{"formula": "orthorhombic NbV3O8", "sg": "Immm, orthorhombic", "xc": "LAK", "theoretical electronic band gap [eV]": 0.00}
{"formula": "La3ScAg4", "sg": "Im-3m", "xc": "MS2", "theoretical electronic band gap [eV]": 0.00}